Calculated properties

rev-vdW-DF2 gives the band of the symmetric C-H stretch of CH3 bonded to Si (3 modes per cell) at the reacting site after the step N-H* + SiMe3Cl → N-SiMe3* + HCl on β-Si3N4(0001) surface terminated with 6.0 NH2 and 6.0 NH per nm² (1.5 nm² supercell) (remark: not checked against measurements; the product may have lower forms) an IR intensity per cell with the field normal to the surface of 4.1 km/mol.
transition-state theory on r2SCAN+rVV10 gives the reaction Si2H6(g) → Si2H5* + H* (dissociative adsorption) at the two atoms of one dimer (bare Si and bare Si) on clean Si0.75Ge0.25(001)-(2×1) at the in-plane lattice constant of Si (−1.0% strain) (surface cell area 2.36 nm²) (remark: this method missed its lab check on barriers; one random arrangement of the alloy) a log10 of the rate in s⁻¹ per unoccupied site for gas-phase reactant at 1 Torr crossing the barrier at 400 °C of 3.8, a log10 of the rate in s⁻¹ per unoccupied site for gas-phase reactant at 1 Torr crossing the barrier at 600 °C of 3.2, a log10 of the rate in s⁻¹ per unoccupied site for gas-phase reactant at 1 Torr crossing the barrier at 800 °C of 2.9, a log10 of the rate in s⁻¹ per unoccupied site for gas-phase reactant at 1 Torr crossing the barrier at 1000 °C of 2.7, a log10 of the surface reaction rate constant in s⁻¹, starting from the adsorbed state, at 400 °C of 10.5 and a log10 of the surface reaction rate constant in s⁻¹, starting from the adsorbed state, at 600 °C of 10.7.
RPBE-D3//r2SCAN+rVV10 predicts that acetic acid adsorbed on aminated monoclinic HfO2(001), with 3.8 bridging NH2 and 3.8 bridging OH per nm² (molecular adsorbate, areal density 0.95 nm⁻²) (remark: not checked against measurements; the surface is metastable, as it has a lower form; at best metastable, as a reacted form is lower in r2SCAN+rVV10; a bond of the surface opens) has an energy of adsorption, negative when adsorption is favorable of -0.61 eV.
r2SCAN+rVV10 predicts that ZrO2 with the monoclinic P21/c structure, Sc acceptors on 6.25% of the cation sublattice, O-site vacancies (1.56%) providing charge compensation (polar-phase (111) in-plane lattice, ε∥ = 0%, this phase in its lowest-energy epitaxial orientation, single quasirandom Zr30Sc2O63 supercell) (remark: the monoclinic phase is strongly distorted) has an average Bader charge per Sc atom of 2.12 e, an average Bader charge per Zr atom of 2.69 e and an average Bader charge per O atom of -1.35 e.
r2SCAN gives an In atom (bonded to 5 O and 1 H; to 5 O without the defect; 2.10 Å from the defect) at interstitial H (charge -1; as H on metal; nearest metals Zn at 1.8 Å, Zn at 1.9 Å, In at 2.1 Å, Zn at 2.9 Å and Zn at 3.0 Å) in amorphous In-Zn mixed oxide with a molar In-to-Zn ratio of 1:3 (remark: such values missed their lab check, which had only other elements; a learned potential made the glass; usually not the lowest form at this charge) a C_Q(¹¹⁵In) of 195 MHz and an asymmetry parameter of the nuclear quadrupole interaction of 0.17.
ωB97M-V//ωB97X-D3(BJ) gives the gas-phase dissociation SiF3(OEt)⁺ → SiF2(OEt)⁺ + F (remark: not checked against measurements) a D(0 K) of 3.89 eV.
r2SCAN on r2SCAN+rVV10 geometries predicts that a surface O atom (bonded to 2 Zr; accepting an H bond from N; 0.4 Å below the adsorbate-free surface's top heavy atom) beside reacted Hf(NEtMe)4 (turned into C12H33HfN4 (with H from the slab, on O and Zr)) on hydroxylated monoclinic ZrO2(-111), with 4.5 bridging OH per nm² (coverage 0.75 per nm²) (remark: other products may be lower) has a Bader atomic charge q(O) in the electronic ground state of -1.25 e and a QTAIM charge of O in the presence of the core hole, including the hole's charge of -0.78 e.
RPBE//rev-vdW-DF2 gives the surface reaction Al(N(CH3)2)2F(ads) → Al(N(CH3)2)F(ads) + N(CH3)2(ads) on γ-TiAl(110) with Al termination (remark: this method puts whole depositions too far uphill) a reaction energy for separately adsorbed reactants and products of 0.23 eV.
PBEsol ΔSCF on r2SCAN+rVV10 geometries gives a C atom (in C3H9Si; bonded to 3 H and Si; one of 3 alike) of the adsorbed product of the step S-H* + SiMe3(NMe2) → S-SiMe3* + HNMe2 on zinc-blende ZnS(110), with one H2S for each top Zn, a third of them split into SH and H (coverage 0.82 × 10¹⁴ cm⁻²) (remark: not checked against measurements; the surface is metastable, as it has a lower form; the product may have lower forms) a C 1s CLS (reference: C bonded to 3 H and 1 Si in gaseous TMSDMA) of -0.62 eV.
PBE0-D3(BJ)//ωB97X-D3(BJ) gives the gas-phase dissociative electron attachment e⁻ + AsH2(OiPr) → AsH2⁻ + OiPr (remark: not checked against measurements) a minimum energy thermochemically required for the reaction at 0 K of 1.55 eV.
RPBE on r2SCAN+rVV10 geometries gives a wurtzite-phase AlN(0001) layer between two silver (110) contacts held at the same potential (8 cation layers thick, fcc Ag strained to match the film, abrupt interfaces, single domain) (remark: the same calculation in r2SCAN+rVV10 missed its lab check; the electrode is strained by up to 7.0%; an electrode reconstructed; includes any change in the interface's bonding) a change in electron Schottky barrier height on polarization reversal (P away from minus toward the electrode) of 1.30 eV.
scalar-relativistic r2SCAN gives the C + La system (two neutral atoms in free space) (lowest-lying state found, unrestricted orbitals) a ⟨S^2⟩ at 1.6 Å separation of 0.75.
r2SCAN+rVV10 gives C2H6 adsorbed on Ru(0001) precovered with 1 ML H in fcc hollows (molecular adsorbate, areal density 0.99 nm⁻²) (remark: not checked against measurements) an energy of adsorption, negative when adsorption is favorable of -0.23 eV.
LAK on r2SCAN geometries predicts that a Ga atom (bonded to 4 O; 3.56 Å from the defect) (the lower in coupling of 2 such) at an O vacancy holding one H (charge -1; as H on metal; the missing O was bonded to 3 Ga; nearest metals Ga at 1.6 Å, Ga at 1.8 Å, Ga at 2.1 Å, Ga at 3.4 Å and Ga at 3.6 Å) in non-crystalline In–Ga–Zn oxide with [In]:[Ga]:[Zn] = 1:3:2 (remark: such values missed their lab check; a learned potential made the glass; metals trap two of the electrons, and in HSE06 such forms are almost never as stable as charge +1) has a nuclear quadrupole coupling constant C_Q of ⁷¹Ga of 14.9 MHz.
r2SCAN with HSE06 band edges predicts that a Sc-for-La substitution in hexagonal lanthana (space group P-3m1) (remark: less sure for a partly filled d or f shell; r2SCAN misplaces the host's 4f levels; the host's gap may be too narrow) has an acceptor ionization energy (0/-1) of 4.82 eV and a (0/-1) charge transition level below the CBM of 0.47 eV.
ωB97M-V//ωB97X-D3(BJ) predicts that the gas-phase ion-pair formation e⁻ + SiH2(NMe2) → SiH2⁻ + NMe2⁺ + e⁻ (remark: not checked against measurements; a ground state's spin is unsure; the ion is taken intact, though it has a lower isomer) has a minimum energy thermochemically required for the reaction at 0 K of 10.70 eV.
HSE06 on r2SCAN+rVV10 geometries gives tetragonal (P42/nmc) HfO2 with Sc on 12.5% of the cation sites and compensating vacancies on 3.12% of the O sites (stress-free, one quasi-random Hf28Sc4O62 cell) (remark: not checked against measurements; the tetragonal cell is distorted, and is tetragonal only on average) a calculated band gap Eg (counting any defect levels) of 6.0 eV.
LAK on r2SCAN geometries gives an O atom (bonded to 1 In and 2 Ga; 3.06 Å from the defect) at an O vacancy (charge +2; the missing O was bonded to 1 Ga and 2 Zn; nearest metals Zn at 2.3 Å, Ga at 2.3 Å, Ga at 3.0 Å, Zn at 3.2 Å and Ga at 3.8 Å) in low-density a-InGaZnO4 (ρ = 5.53 g/cm³) (remark: such values missed their lab check; a learned potential made the glass; includes a lasting rearrangement of the glass) a ¹⁷O NMR quadrupolar coupling parameter C_Q of 4.93 MHz.
r2SCAN+rVV10 predicts that an unsupported 6-cation-layer slab model of the (11-20) surface of α-Ga2O3 (corundum, R-3c) (planes indexed using lattice constants 5.0, 5.0, 13.4 Å, after adsorption of 2 H2O on each face of the 39 Å² cell) (remark: not checked against measurements) has a tensile surface stress along the 5.33 Å in-plane lattice vector (compression negative) of -1.55 N/m, a tension-positive surface stress at right angles to the cell's 5.33 Å side of 0.55 N/m and an absolute shear surface stress along the 5.33 Å lattice vector of 0.38 N/m.
PBE0-D3(BJ) predicts that gaseous Ti(OSiMe3)4 has a dipole moment of 1.51 D, an ε_HOMO of -7.81 eV, a calculated HOMO-LUMO energy gap of 6.98 eV, a zero-point vibrational energy of 1212.6 kJ mol⁻¹, a standard molar entropy S°_m(298 K) of 937 J/(mol K) and an ω of the strongest IR band (harmonic) of 940 cm-1.
r2SCAN+rVV10 predicts that an antiparallel bilayer of HfSe2 midway between AbC AcB and AbC BaC stacking (sites lettered from the bottom, anions in capitals) (remark: not checked against measurements) has a stacking energy with respect to AbC AcB of 12.94 meV per unit cell and a vertical separation between the closest atomic planes of neighboring layers of 3.286 Å.
scalar-relativistic CCSD(T) predicts that the B + V system (two neutral atoms in free space) (lowest-energy state found, zero impact parameter, as a function of c.m. collision energy) (remark: not checked against measurements; less sure, as one determinant describes the pair poorly) has a minimum internuclear distance at a collision energy of 30 eV of 0.908 Å.
r2SCAN gives a Ga atom (bonded to 5 O at 1.89 to 2.12 Å) in non-crystalline In–Ga–Zn oxide with [In]:[Ga]:[Zn] = 1:2:1 (defect-free quenched configuration #1) (remark: such values missed their lab check; a learned potential made the glass) a nuclear quadrupole coupling constant C_Q of ⁷¹Ga of -17.9 MHz and an asymmetry parameter of the nuclear quadrupole interaction of 0.41.
r2SCAN+rVV10 on rev-vdW-DF2 geometries predicts that an ordered monolayer of the carboxylic acid C13H26O2 (R-COOH → RCOO* + ½ H2, R = dodecyl) on bare TiN(100) (4.48 molecules per nm², 2 per cell) (remark: this kind of calculation missed its lab check; such changes were mostly too negative) has a coating-induced work function change of 0.20 eV.
ωB97M-V with measured sublimation enthalpies and rev-vdW-DF2's formation energy of the solid predicts that PtSi(s) formation via PtCl2(CO)2(g) + 3 SiH2Cl2(g) → PtSi(s) + 2 SiCl4(g) + 2 CO(g) + 3 H2(g) (remark: this method missed its lab check) has a ΔrH(298 K) of -3.18 eV.
r2SCAN with HSE06 band edges predicts that an Al-for-Zr substitution in HZO (HfZrO4) (space group Cmmm) (atoms exchanged with reservoirs of the pure elements) (remark: not checked against measurements) has a formation energy for EF in the middle of the band gap of 2.92 eV and a ground-state defect charge for EF − EV = Eg/2 of -1 e.
r2SCAN+rVV10 gives the reaction Si-CH3 + HF → Si-F + CH4 of one molecule with one Si-CH3 bond in hydrogenated amorphous silicon carbonitride (SiCN:H) with 39% H (modelled as Si36N22C28H54) (at one 1.85 Å bond picked for a low product, with the attacked Si bonded to 2 N and 2 C, and the leaving C to 3 H and 1 Si at angles of 108°, 110° and 114° to the bond) (remark: the glass is a bond-switching model) a zero-point contribution to the precursor-state energy (referenced to the gas-phase molecule and pristine glass) of 0.07 eV and a zero-point contribution to the reaction energy (referenced to the isolated molecule and the empty glass, by-product in the gas phase) of 0.01 eV.
optB88-vdW//rev-vdW-DF2 predicts that SiCl3CH3 dissociation into CH3 and SiCl3 on the Si-terminated (011) surface of MnP-type RhSi (lattice axes b < a < c) (remark: the same calculation in rev-vdW-DF2 missed its lab check; a structure isn't fully relaxed) has an energy barrier for the surface reaction from the adsorbed initial state of 1.87 eV and an Ea,app (from the gas-phase reactant) of 1.28 eV.
r2SCAN-D4//ωB97X-D3(BJ) predicts that the gas-phase ion-pair formation e⁻ + TaCl5(thf) → TaCl4(thf)⁺ + Cl⁻ + e⁻ (thf: tetrahydrofuran) (remark: not checked against measurements) has a minimum energy thermochemically required for the reaction at 0 K of 6.55 eV.
binary-encounter-Bethe (BEB) theory on Hartree-Fock orbitals with an ωB97M-V threshold gives gaseous RuO2Cl2 (name: dichlorodioxoruthenium) (remark: not checked against measurements; its ionization threshold is unsure; Hartree-Fock's electronic state may differ from DFT's) a kiz (Maxwellian, Te = 2 eV) of 1.9e-16 m³/s, a kiz (Maxwellian, Te = 3 eV) of 1.8e-15 m³/s, a kiz (Maxwellian, Te = 5 eV) of 1.3e-14 m³/s and a kiz (Maxwellian, Te = 10 eV) of 7.5e-14 m³/s.
HSE06 gives a N vacancy in h-boron nitride (space group P6_3/mmc) (at the measured lattice, charge 0, spin 1/2, about Cs symmetry, nucleus: B with 2 N at 1.44 Å, with the most spin) (remark: in a test radical the isotropic part was over 25% off the all-electron value) a smallest-magnitude principal value of the ¹¹B hyperfine tensor of 251 MHz, a principal ¹¹B hyperfine coupling constant with the second-largest absolute value of 251 MHz, a largest-magnitude principal value of the ¹¹B hyperfine tensor of 311 MHz and a core-polarization contribution to the ¹¹B isotropic hyperfine coupling constant of -19.4 MHz.
optB88-vdW//r2SCAN+rVV10 gives the reaction O-H* + benzaldehyde → O-(benzaldehyde·H)* on methylated amorphous SiO2 with 2.8 × 10¹⁴ Si-CH3/cm² and 1.4 × 10¹⁴ OH/cm² (SiOCH model) (1.45 nm² surface unit cell) (remark: r2SCAN+rVV10 missed its lab check on barriers; one patch of a glass that a learned potential made; the slab may have a lower form) a ΔETS (vs. separated reactants) of 0.46 eV.